{"formula": "Sr2CN2F2", "sg": "P-3m1, No. 164", "case": "+0.5% uniaxial deformation along [1-100]", "xc": "DFT-HSE06", "volume per atom [Å³/atom]": 17.0}
{"formula": "RbKAlF5", "sg": "Pmmm", "xc": "SevenNet-0 (machine-learned potential)", "polycrystalline shear modulus in the Voigt-Reuss-Hill approximation [GPa]": 14.57, "modulus of elasticity (Hill average) [GPa]": 36.86, "Poisson's ratio (Voigt–Reuss–Hill average)": 0.265, "longitudinal sound velocity vl (polycrystalline) [km/s]": 4.003, "transverse elastic wave velocity in the polycrystal [km/s]": 2.263, "θD from elastic constants [K]": 286.0}
{"formula": "CoZnSi", "sg": "P21/m", "case": "on the lattice of CoAlSi", "xc": "DFT-PBEsol", "electron-phonon coupling strength λ": 0.246, "electron mean free path at room temperature [nm]": 8.307}
{"formula": "Mn3Ru", "sg": "Pm-3m, No. 221", "xc": "GAM", "remark": "doubtful: a missing or small moment may come from starting with too little spin, or none", "density of states N(E) averaged over approximately EF ± 0.2 eV [states/eV per atom]": 1.672}
{"formula": "Li2HfBr6", "sg": "R-3, No. 148", "xc": "DFT-HSE06", "computed electronic band gap [eV]": 4.05}
{"formula": "ordered Mg0.5Hg0.5S0.75Te0.25", "sg": "Cmmm, No. 65", "xc": "DFT-r2SCAN", "volume per atom [Å³/atom]": 21.7}
{"formula": "HfNiAg", "sg": "I4mm", "xc": "PET-OMat-S (machine-learned potential)", "volume per atom [Å³/atom]": 16.4}
{"formula": "V3S5Se", "sg": "Cm, No. 8", "xc": "SCAN+rVV10", "computed electronic band gap [eV]": 0.00}